Computed values

crystal & space group & theory & mean interband ε2 from 800 to 2500 nm \\
\hline
Sc₂Pd₃Cu & P-3m1, trigonal & r2SCAN meta-GGA & 26 \\
Sc₆Si₅ & Ibam, orthorhombic & r2SCAN meta-GGA & 29 \\
Sc₄AgIn₃ & P4/mmm, tetragonal & r2SCAN meta-GGA & 32 \\
Zr₅Zn₄Ga & P4/mmm, tetragonal & r2SCAN meta-GGA & 28 \\
ZrPdCuAl & P-3m1 & r2SCAN meta-GGA & 25 \\
Sc3RuCu2 & Cmmm & r2SCAN meta-GGA & 29 \\
Ca2NiAuN & P4/mmm & r2SCAN meta-GGA & 17 \\
CaRu₂Zn₂C & P4/mmm, tetragonal & r2SCAN meta-GGA & 29 \\
CaCo₂Si₂N & I4/mmm, tetragonal & r2SCAN meta-GGA & 12 \\
ordered Ti₂Te₂.₅S₀.₅ & C2/m, monoclinic & r2SCAN meta-GGA & 24 \\
Ta3CSb & Cmcm & r2SCAN meta-GGA & 43 \\
LiTa₂Ru₃ & P4/mmm, tetragonal & r2SCAN meta-GGA & 23 \\